DFT results

We ran ωB97M-V//ωB97X-D3(BJ) on the gas-phase dissociation CH2=CHCN⁺ → CH2CCN + H⁺ (parent molecule: acrylonitrile) (remark: not checked against measurements) and found that its dissociation energy at 0 K is 7.33 eV. We ran ωB97M-V//ωB97X-D3(BJ) on the gas-phase dissociation CH2OMe⁺ → OCH3⁺ (rearranged) + CH2 (parent molecule: methoxymethyl radical) (remark: not checked against measurements) and found that its dissociation energy at 0 K is 4.39 eV. When the gas-phase dissociation SH(NMe2)⁻ (in loosely held pieces) → S(NMe2)⁻ + H is calculated with ωB97M-V//ωB97X-D3(BJ) (remark: not checked against measurements), the dissociation energy at 0 K is 1.88 eV. When the gas-phase fragmentation reaction [FeH(CO)4]⁺ → [CO]⁺ + FeH(CO)3 is calculated with ωB97M-V//ωB97X-D3(BJ) (remark: not checked against measurements; far from the other functionals), the dissociation energy at 0 K is 7.72 eV.